Calculated properties

With optB88-vdW//r2SCAN+rVV10, we obtain for the reaction [C2H3O2]* + Hf(NO3)4 → NO3* + [C2H3O2]Hf(NO3)3* at a full inhibitor layer of acetic acid (bound by AcOH → C2H3O2* + ½ H2; 7.4 per nm²) on bare W(110) slab (lateral cell area: 1.48 nm²) (remark: not checked against measurements; from a constrained structure, not a true saddle) a transition-state energy referenced to the reactants at infinite separation of 3.43 eV.
Calculations on the reaction O-H* + MoO2Br2 → O-MoOBr2(OH)* on amorphous Ta2O5 with 4.7 OH/nm² (lateral cell area: 1.27 nm²) with optB88-vdW//r2SCAN+rVV10 (remark: r2SCAN+rVV10 missed its lab check on barriers; a higher saddle may lie on the way; one patch of a glass that a learned potential made; other bonds change too; the slab has a lower form) yield a transition-state energy referenced to the reactants at infinite separation of -1.30 eV.
Calculations on the reaction Si-Si + HF → Si-F + H-Si of one molecule with one Si-Si bond in hydrogenated amorphous Si network (H12Si108) in which 10% of the atoms are H (averaged over 2 representative bonds) with rev-vdW-DF2 on r2SCAN+rVV10 geometries (remark: barely checked against measurements; a learned potential made the glass; some cells of the glass have a lower form; probably about 0.2 eV too low, to judge by coupled cluster on molecules; many such bonds gave no path) yield a transition-state energy relative to the gas-phase molecule and pristine glass of 1.31 eV.
With r2SCAN+rVV10, we obtain for the reaction [C4H9S]* + AlMe3 → Me* + [C4H9S]AlMe2 (AlMe3 = trimethylaluminium) at a full inhibitor layer of butanethiol (bound by BuSH → C4H9S* + ½ H2; 6.1 per nm²) on bare Cu(111) (1.48 nm² cell) (remark: not checked against measurements; a higher saddle may lie on the way; from a constrained structure, not a true saddle) a transition-state energy referenced to the reactants at infinite separation of 2.43 eV and an activation barrier from the adsorbed state of 2.74 eV.
Calculations on the reaction O-H* + InCp → O-In* + CpH (InCp = (cyclopentadienyl)indium) at a full inhibitor layer of (dimethylamino)trimethylsilane (bound by SiMe3(NMe2) + H* → SiC3H9* + C2H7N; 2.8 per nm²) on amorphous SiO2 with 4.1 OH/nm² (lateral cell area: 1.45 nm²) with HSE06-D3(BJ)//r2SCAN+rVV10 (remark: not checked against measurements; one patch of a glass that a learned potential made; the slab has a lower form) yield a transition-state energy referenced to the reactants at infinite separation of 1.10 eV, an activation barrier from the adsorbed state of 1.58 eV, an inhibitor-induced shift in transition-state energy (inhibited minus uninhibited surface, each at its best site) of 1.15 eV, a reaction energy with the products still adsorbed, referenced to the separated reactants of -0.20 eV and a ΔEr for non-interacting reactants going to non-interacting products of 0.13 eV.
With r2SCAN+rVV10, we obtain for the reaction Ru(EtCp)2 → C14H17Ru* + H* (by C-H scission; Ru(EtCp)2 = bis(ethylcyclopentadienyl)ruthenium) at a full inhibitor layer of benzenethiol (bound by PhSH → C6H5* + S* + ½ H2; 1.9 per nm²), less one molecule per cell, on bare Ru(0001) slab (lateral cell area: 1.57 nm²) (remark: not checked against measurements; an unconfirmed saddle; the inhibitors move aside, over an unknown barrier) a transition-state energy referenced to the reactants at infinite separation of -0.45 eV, an activation barrier from the adsorbed state of 1.19 eV and an inhibitor-induced shift in transition-state energy (inhibited minus uninhibited surface, each at its best site) of 1.84 eV.
With r2SCAN+rVV10, we obtain for the reaction Ru(tmm)(CO)3 → Ru(tmm)(CO)2* + CO (Ru(tmm)(CO)3 = tricarbonyl(trimethylenemethane)ruthenium) at a full inhibitor layer of trimethoxy(propyl)silane (bound by Si(nPr)(OMe)3 + H* → SiC5H13O2* + CH4O; 2.0 per nm²) on a-WO3 surface (4.1 OH nm⁻²) representing the native oxide of tungsten (lateral cell area: 1.46 nm²) (remark: not checked against measurements; an unconfirmed saddle; one patch of a glass that a learned potential made) a transition-state energy referenced to the reactants at infinite separation of 1.53 eV, an activation barrier from the adsorbed state of 2.09 eV and an inhibitor-induced shift in transition-state energy (inhibited minus uninhibited surface, each at its best site) of 0.60 eV.
Calculations on the reaction Si-O + H2 → Si-H + H-O of one molecule with one Si-O bond in amorphous SiO2 with one OH group to six Si (modelled as Si36O75H6) (at one 1.64 Å bond picked for a low transition state, with the attacked Si bonded to 4 O, and the leaving O to 2 Si at an angle of 120° to the bond) with r2SCAN+rVV10 (remark: barely checked against measurements; the glass is a bond-switching model; probably about 0.2 eV too low, to judge by coupled cluster on molecules) yield a transition-state energy relative to the gas-phase molecule and pristine glass of 2.13 eV and a reaction barrier measured from the molecule's most stable state beside the bond of 2.26 eV.
With optB88-vdW//r2SCAN+rVV10, we obtain for the reaction O-H* + Hf(NMe2)4 → O-Hf(NMe2)3* + HNMe2 (Hf(NMe2)4 = tetrakis(dimethylamido)hafnium) at a full inhibitor layer of hexamethyldisilazane (bound by SiMe3(NHSiMe3) + H* → SiC3H9* + SiC3H11N; 2.5 per nm²) on amorphous HfO2 with 6.7 OH/nm² (lateral cell area: 1.19 nm²) (remark: not checked against measurements; one patch of a glass that a learned potential made; the top may be a constrained point on the way into the layer) a transition-state energy referenced to the reactants at infinite separation of 0.39 eV, an activation barrier from the adsorbed state of 1.47 eV and an inhibitor-induced shift in transition-state energy (inhibited minus uninhibited surface, each at its best site) of 2.41 eV.
With ωB97M-V//r2SCAN+rVV10 with a CCSD(T) cluster correction, we obtain for the reaction Si-H* + SiH3Cl → Si-SiH3* + HCl on silicon (100) surface, 2×1 dimer reconstruction, with one hydrogen atom on each dimer atom (lateral cell area: 1.18 nm²) (remark: r2SCAN+rVV10 missed its lab check on barriers) a transition-state energy referenced to the reactants at infinite separation of 1.73 eV.
Calculations on the reaction O-[C6H15Si]* + MoCl5 → O-MoCl4* + [C6H15Si]Cl at a full inhibitor layer of butyl(dimethylamino)dimethylsilane (bound by SiMe2(nBu)(NMe2) + H* → SiC6H15* + C2H7N; 2.7 per nm²) on amorphous Al2O3 with 7.2 OH per nm² (1.11 nm² cell) with HSE06-D3(BJ)//r2SCAN+rVV10 (remark: not checked against measurements; an unconfirmed saddle; one patch of a glass that a learned potential made; the slab has a lower form) yield a transition-state energy referenced to the reactants at infinite separation of 1.01 eV and an activation barrier from the adsorbed state of 1.73 eV.
Calculations on the reaction Si-N + H2 → Si-H + H-N of one molecule with one Si-N bond in glassy Si3N4 (single site chosen for a low-energy TS and product: bond length 1.66 Å, Si under attack bound to 4 N, departing N bound to 2 Si with a bond angle of 113°) with PBE0-D3(BJ) on r2SCAN+rVV10 geometries (remark: barely checked against measurements; a learned potential made the glass; probably about 0.2 eV too low, to judge by coupled cluster on molecules; the attacked bond doesn't fully break) yield a transition-state energy relative to the gas-phase molecule and pristine glass of 1.61 eV and a reaction barrier measured from the molecule's most stable state beside the bond of 0.21 eV.
Calculations on the reaction Al-O + HF → Al-F + H-O of one molecule with one Al-O bond in glassy Al2SiO5 (r(Al–O) = 1.72 Å, θ(Al–O–Si) = 121°, one bond selected for low ETS, attacked Al CN = 4 (O), leaving O CN = 1 (Si) + 1 (Al)) with PBE0-D3(BJ) on r2SCAN+rVV10 geometries (remark: barely checked against measurements; a learned potential made the glass; probably about 0.2 eV too low, to judge by coupled cluster on molecules; the search is unsure in glasses with a metal; the attacked bond doesn't fully break) yield a transition-state energy relative to the gas-phase molecule and pristine glass of -0.41 eV.
Calculations on the reaction [C5H7O2]* + Ru(tmm)(CO)3 → [C5H7O2]Ru(tmm)(CO)2* + CO (Ru(tmm)(CO)3 = tricarbonyl(trimethylenemethane)ruthenium) at a full inhibitor layer of acetylacetone (enol) (bound by Hacac → C5H7O2* + ½ H2; 3.4 per nm²) on pristine TiN(100) (lateral cell area: 1.78 nm²) with rev-vdW-DF2//r2SCAN+rVV10 (remark: not checked against measurements; from a constrained structure, not a true saddle) yield a transition-state energy referenced to the reactants at infinite separation of 4.99 eV.
With optB88-vdW//r2SCAN+rVV10, we obtain for the reaction MoO2Cl2 → MoO2Cl2* (between the inhibitors) at a full inhibitor layer of butanal (bound by butanal → C4H7O* + ½ H2; 5.9 per nm²) on bare Mo(110) slab (lateral cell area: 1.54 nm²) (remark: not checked against measurements; the top may be a constrained point on the way into the layer) a transition-state energy referenced to the reactants at infinite separation of 0.56 eV.
Calculations on the reaction O-H* + Zr(NMe2)4 → O-Zr(NMe2)3* + HNMe2 (Zr(NMe2)4 = tetrakis(dimethylamido)zirconium) at a full inhibitor layer of bis(dimethylamino)dimethylsilane (bound by SiMe2(NMe2)2 + H* → SiC4H12N* + C2H7N; 2.3 per nm²) on hydroxylated monoclinic ZrO2(-111), with 4.5 bridging OH per nm² (1.33 nm² cell) with optB88-vdW//r2SCAN+rVV10 (remark: not checked against measurements; from a constrained structure, not a true saddle; the reference layer relaxed to a lower form) yield a transition-state energy referenced to the reactants at infinite separation of 4.48 eV, an activation barrier from the adsorbed state of 5.30 eV and an inhibitor-induced shift in transition-state energy (inhibited minus uninhibited surface, each at its best site) of 6.82 eV.
With r2SCAN+rVV10, we obtain for the reaction HfCl4 → HfCl3* + Cl* at a full inhibitor layer of (dimethylamino)trimethylsilane (bound by SiMe3(NMe2) → SiC3H9* + C2H6N*; 1.3 per nm²) on bare C54-phase TiSi2(001) (lateral cell area: 1.57 nm²) (remark: not checked against measurements; the inhibitors move aside, over an unknown barrier; the slab has a lower form; the top may be a constrained point on the way into the layer) a transition-state energy referenced to the reactants at infinite separation of -0.45 eV and an inhibitor-induced shift in transition-state energy (inhibited minus uninhibited surface, each at its best site) of 2.95 eV.
With r2SCAN on r2SCAN+rVV10 geometries, we obtain for the reaction Si-CH3 + HF → Si-F + CH4 of one molecule with one Si-CH3 bond in methylated silica glass (SiCOH) with three Si atoms for every two methyl groups (simulation cell Si27C18O45H54) (lowest obtained in a survey of bonds of the same type) (remark: barely checked against measurements; the glass is a bond-switching model; probably about 0.2 eV too low, to judge by coupled cluster on molecules) a transition-state energy relative to the gas-phase molecule and pristine glass of 1.40 eV.
With PBE0-D3(BJ) on r2SCAN+rVV10 geometries, we obtain for the reaction Si-CH3 + H2O → Si-OH + CH4 of one molecule with one Si-CH3 bond in hydrogenated amorphous SiC with 42 atomic percent hydrogen (simulated as Si40C44H60) (lowest obtained in a survey of bonds of the same type) (remark: barely checked against measurements; the glass is a bond-switching model; probably about 0.2 eV too low, to judge by coupled cluster on molecules) a transition-state energy relative to the gas-phase molecule and pristine glass of 1.71 eV.
Calculations on the reaction Si-H + H2O → Si-OH + H2 of one molecule with one Si-H bond in amorphous SiCN:H with a hydrogen content of 39 at.% (simulation cell Si36N22C28H54) (averaged over 3 representative bonds) with rev-vdW-DF2 on r2SCAN+rVV10 geometries (remark: barely checked against measurements; the glass is a bond-switching model; probably about 0.2 eV too low, to judge by coupled cluster on molecules) yield a transition-state energy relative to the gas-phase molecule and pristine glass of 1.46 eV and a reaction barrier measured from the molecule's most stable state beside the bond of 1.88 eV.
Calculations on the reaction MoO2Cl2 → MoO2Cl* + Cl* at a full inhibitor layer of acetylacetone (enol) (bound by Hacac → C5H7O2* + ½ H2; 2.7 per nm²) on bare Co(0001) slab (lateral cell area: 1.47 nm²) with r2SCAN+rVV10 (remark: not checked against measurements; the top may be a constrained point on the way into the layer) yield a transition-state energy referenced to the reactants at infinite separation of -0.18 eV.
Calculations on the reaction Si-F + HBr → Si-Br + HF of one molecule with one Si-F bond in F-doped silicon oxide (SiOF) with 7 at.% F (amorphous Si36F8O68 model) (for one reaction site picked to give a low-energy transition state, where F bonded to 1 Si is displaced from Si bonded to 1 F and 3 O, breaking a 1.58 Å bond) with r2SCAN on r2SCAN+rVV10 geometries (remark: barely checked against measurements; the glass is a bond-switching model; probably about 0.2 eV too low, to judge by coupled cluster on molecules) yield a transition-state energy relative to the gas-phase molecule and pristine glass of 1.66 eV and a reaction barrier measured from the molecule's most stable state beside the bond of 1.85 eV.
With r2SCAN+rVV10, we obtain for the reaction Si-CH3 + HF → Si-F + CH4 of one molecule with one Si-CH3 bond in organosilicate glass (SiCOH) with one methyl group to three Si (modelled as Si30C10O55H30) (at one 1.83 Å bond picked for a low product, with the attacked Si bonded to 3 O and 1 C, and the leaving C to 3 H and 1 Si at angles of 110°, 111° and 112° to the bond) (remark: barely checked against measurements; the glass is a bond-switching model; probably about 0.2 eV too low, to judge by coupled cluster on molecules) a transition-state energy relative to the gas-phase molecule and pristine glass of 1.24 eV and a reaction barrier measured from the molecule's most stable state beside the bond of 1.38 eV.
With r2SCAN on r2SCAN+rVV10 geometries, we obtain for the reaction Si-C + H2O → Si-OH + H-C of one molecule with one Si-C bond in SiOCN (amorphous, 11 at% H, model formula Si40O40N18C10H14) (lowest obtained in a survey of bonds of the same type) (remark: barely checked against measurements; the glass is a bond-switching model; probably about 0.2 eV too low, to judge by coupled cluster on molecules) a transition-state energy relative to the gas-phase molecule and pristine glass of 0.60 eV.